Calculated properties

Q: What does DFT (PBEsol) give for Hf2TaW2N5 [P3m1] (cell parameters taken from Ti2TaW2N5)?
A: The mean density of states in a window of roughly ±0.2 eV centred on EF is 0.242 states/eV per atom.

Q: What does HSE06 hybrid DFT give for SrRuRhSi2 [I-4m2]?
A: The mean density of states in a window of roughly ±0.2 eV centred on EF is 0.345 states/eV per atom.